According to transition-state theory on rev-vdW-DF2//r2SCAN+rVV10, the reaction Mo(PhEt)2 → Mo(PhEt)* + PhEt (Mo(PhEt)2 = bis(ethylbenzene)molybdenum) on clean a-HfO<sub>2</sub> surface (1.19 nm² surface unit cell, gas-phase pressure of 10 Pa) (remark: this method missed its lab check on sticking probabilities; a higher saddle may lie on the way; a lower path may exist; an unconfirmed saddle; an upper limit; crowded by its periodic images; one patch of a glass that a learned potential made) has a log10 of the net rate per site in s⁻¹, ignoring competing reactions (150 °C) of -7.9, a log10 of the net rate per site in s⁻¹, ignoring competing reactions (250 °C) of -6.7, a log10 of the net rate per site in s⁻¹, ignoring competing reactions (350 °C) of -6.0 and a log10 of the net rate per site in s⁻¹, ignoring competing reactions (450 °C) of -5.5.